Simulation summary

According to rev-vdW-DF2//r2SCAN+rVV10, the reaction HfCl4 → HfCl3* + Cl* at a full inhibitor layer of CF3C2H4SH (bound by CF3C2H4SH + OH* → C3H4SF3* + H2O; 3.3 per nm²) on amorphous HfO2 with 6.7 OH per nm² (1.19 nm² cell) (remark: not checked against measurements; one patch of a glass that a learned potential made) has an adsorbed-product state energy with respect to the isolated reactants of -0.37 eV.
According to rev-vdW-DF2//r2SCAN+rVV10, the reaction MoCl5 → MoCl4* + Cl* at a full inhibitor layer of benzoic acid (bound by PhCOOH → C7H5O2* + ½ H2; 2.0 per nm²) on W(110) (clean surface) (1.48 nm² supercell) (remark: not checked against measurements; the inhibitors move aside, over an unknown barrier) has an adsorbed-product state energy with respect to the isolated reactants of -1.24 eV.
According to rev-vdW-DF2//r2SCAN+rVV10, the reaction SiH2(NEt2)2 → SiH(NEt2)2* + H* (SiH2(NEt2)2 = bis(diethylamino)silane) at a full inhibitor layer of butanethiol (bound by BuSH → C4H9S* + ½ H2; 5.7 per nm²), less one molecule per cell, on Ru(0001) (clean surface) (1.57 nm² supercell) (remark: not checked against measurements) has an adsorbed-product state energy with respect to the isolated reactants of 0.70 eV.
According to r2SCAN+rVV10, the reaction Mo(PhEt)2 → Mo(PhEt)* + PhEt* (Mo(PhEt)2 = bis(ethylbenzene)molybdenum) on bare Cu(111) (1.48 nm² cell) (remark: not checked against measurements; a structure isn't fully relaxed) has an adsorbed-product state energy with respect to the isolated reactants of -1.61 eV.
At the ωB97M-V//r2SCAN+rVV10 level, the reaction O-H* + Hf(NMe2)4 → O-Hf(NMe2)3* + HNMe2 (Hf(NMe2)4 = tetrakis(dimethylamido)hafnium) at a full inhibitor layer of aniline (bound by aniline → C6H6N* + H*; 1.4 per nm²) on amorphous SiO$_{2}$ dried to 1.4 free OH per nm², with strained Si atoms exposed (1.45 nm² supercell) (remark: not checked against measurements; one patch of a glass that a learned potential made; the slab has a lower form) shows an adsorbed-product state energy with respect to the isolated reactants of -1.87 eV and an overall reaction energy, separated reactants to separated products of -1.67 eV.
At the rev-vdW-DF2//r2SCAN+rVV10 level, the reaction Si(NCO)4 → SiC4N4O4* (in which the surface's Si-N bond parts) on amorphous Si$_{3}$N$_{4}$ with surface densities of 4.3 NH$_{2}$ and 4.3 NH per nm² (1.16 nm² supercell) (remark: not checked against measurements; its edge-sharing tetrahedra may be unusually reactive; one patch of a glass that a learned potential made; the reference surface relaxed to a lower form; the slab has a lower form; the surface rearranged as it relaxed) shows an adsorbed-product state energy with respect to the isolated reactants of -1.71 eV.
According to r2SCAN+rVV10, the reaction [C8H17O3P]H* + MoO2Cl2 → [C8H17O3P]MoOCl2(OH)* at a full inhibitor layer of octylphosphonic acid (bound by OctPO3H2 → PC8H18O3* + ½ H2; 5.0 per nm²), less one molecule per cell, on clean (100)-oriented TiN surface (1.78 nm² supercell) (remark: not checked against measurements; its electronic state is in doubt) has an adsorbed-product state energy with respect to the isolated reactants of -1.95 eV.
At the optB88-vdW//r2SCAN+rVV10 level, the reaction EtOH → OEt* + H* (by O-H scission, on the surface's metal atoms; EtOH = ethanol) on pristine cubic TaN(100), distorted (1.54 nm² supercell) (remark: not checked against measurements; a structure isn't fully relaxed; its electronic state is in doubt; the ideal slab's distortion is peculiar to this cell) shows an adsorbed-product state energy with respect to the isolated reactants of -2.38 eV.
According to r2SCAN+rVV10, the reaction Hf(MeCp)2Me2 → HfC13H17* + CH3* (Hf(MeCp)2Me2 = dimethylbis(methylcyclopentadienyl)hafnium) on model native oxide of Mo: a-MoO$_{3}$, 4.1 OH nm⁻² (1.46 nm² supercell) (remark: not checked against measurements; its electronic state is in doubt; one patch of a glass that a learned potential made; the path was followed in a higher electronic state; the product isn't quite the equation's) has an adsorbed-product state energy with respect to the isolated reactants of -2.44 eV.
According to RPBE//r2SCAN+rVV10, the reaction Ru(cymene)(chd) → C16H21Ru* + H* (by C-H scission; Ru(cymene)(chd) = (1,3-cyclohexadiene)(p-cymene)ruthenium) on Mo(110) (clean surface) (1.12 nm² supercell) (remark: not checked against measurements) has an adsorbed-product state energy with respect to the isolated reactants of 0.25 eV.